Calculated properties

Task: estimate the PBEsol ΔSCF on r²SCAN+rVV10 geometries result for an N atom (bonded to 2 C and Hf; one of 3 alike) of intact adsorbed Hf(NEt2)4 on non-crystalline SiO₂ carrying 4.1 fluorine atoms per nm² of surface (adsorption density 0.69 nm⁻²) (remark: not checked against measurements; one small patch, and a learned potential made the glass; the surface is metastable, as it has a lower form).
Answer: ΔBE(N 1s) relative to N bonded to 2 C and Hf in Hf(NEt2)4(g) 0.62 eV

Q: What does PBEsol ΔSCF on r²SCAN+rVV10 geometries give for an N atom (bonded to H, C and Si, and to Hf of the surface; donating an H bond to O; one of 2 alike) of intact adsorbed SiH2(NHtBu)2 on clean monoclinic HfO₂(1̄11) surface (adsorption density 0.76 nm⁻²) (remark: not checked against measurements; at best metastable, as a reacted form is lower)?
A: The core-level N 1s binding-energy shift (relative to N bonded to H, C and Si in gaseous SiH2(NHtBu)2) is -0.17 eV.

Q: What does HSE06 ΔSCF on r²SCAN+rVV10 geometries give for an N atom (in C8H24N4Ta; bonded to 2 C and Ta; N-C 1.45 Å, N-Ta 2.00 Å; one of 2 alike) of reacted Ta(NMe2)5 (split into C8H24FN4Ta (with F from the slab, with no bond to the surface) and C2H6N (on Si)) on F/Si(100)-(2×1) (1 ML, one F per dimer atom) (adsorption density 0.85 nm⁻²) (remark: not checked against measurements; other products may be lower)?
A: The N 1s binding energy shift with respect to N bonded to 2 C and Ta in gaseous pentakis(dimethylamido)tantalum, average of 5 such atoms is 0.79 eV.

Q: What does RPBE ΔSCF on r²SCAN+rVV10 geometries give for an N atom (bonded to 2 C and Si, and to Cu of the surface) of intact adsorbed trimethyl(pyrrolidino)silane on clean (111) surface of copper (adsorption density 0.67 nm⁻²) (remark: not checked against measurements)?
A: The core-level N 1s binding-energy shift (relative to N bonded to 2 C and Si in gaseous SiMe3(NC4H8), after adding the adsorbate-free surface's work function) is -0.07 eV.

Task: estimate the r²SCAN ΔSCF result for an Al atom occupying a Ga lattice site neighboring a Ca atom occupying a Ga lattice site in hexagonal GaN (charge -1, atom: N with 1 Al at 1.83 Å, 2 Ga at 1.89 to 1.90 Å and 1 Ca at 2.23 Å, 1.8 Å from the defect) (remark: such values missed their lab check).
Answer: binding-energy shift of the N 1s photoemission peak from its position in the defect-free material -1.41 eV, initial-state contribution to the N 1s core-level shift relative to the perfect crystal -1.65 eV and screening contribution to the N 1s binding-energy shift with respect to the pristine crystal 0.24 eV

Task: estimate the HSE06 ΔSCF result for an N atom (bonded to 4 Ga at 1.86 to 2.01 Å; 3.2 Å from the defect's centre; 3.5 Å into the GaN from the interface at the N face (000-1) of GaN) at an N vacancy (charge +3; 3.6 Å into the GaN from the interface at the N face (000-1) of GaN) in a stack of pseudomorphic Al₀.₂₅Ga₀.₇₅N layer on a GaN(0001) substrate (remark: atoms' shifts narrowly missed their lab check; one small model of the interface; the alloy is an ordered stand-in).
Answer: N 1s BE shift (reference: mean line position inside defect-free GaN) 1.29 eV

Q: What does r²SCAN ΔSCF on r²SCAN+rVV10 geometries give for an N atom (in C8H24N4Ta; bonded to 2 C and Ta, and to Ru of the surface; one of 3 alike) of the adsorbed product of the step Ta(NMe2)5 → Ta(NMe2)4* + NMe2* on bare Ru(0001) (coverage 0.99 per nm²) (remark: not checked against measurements; the product may have lower forms)?
A: The core-level N 1s binding-energy shift (relative to N bonded to 2 C and Ta in gaseous Ta(NMe2)5, a mean over 5 such atoms, after adding the adsorbate-free surface's work function) is 1.22 eV, the initial-state part of the N 1s shift (relative to N bonded to 2 C and Ta in gaseous Ta(NMe2)5, a mean over 5 such atoms, after adding the adsorbate-free surface's work function) is 3.38 eV and the final-state (screening) part of the N 1s shift (relative to N bonded to 2 C and Ta in gaseous Ta(NMe2)5, a mean over 5 such atoms, after adding the adsorbate-free surface's work function) is -2.16 eV.

Task: estimate the HSE06 ΔSCF on r²SCAN geometries result for a Be atom occupying an Al lattice site neighboring a Si atom occupying an Al lattice site in wurtzite AlN (charge 0, atom: N with 1 Si at 1.74 Å, 2 Al at 1.91 to 1.92 Å and 1 Be at 2.01 Å, 1.7 Å from the defect) (remark: such values missed their lab check).
Answer: binding-energy shift of the N 1s photoemission peak from its position in the defect-free material 0.18 eV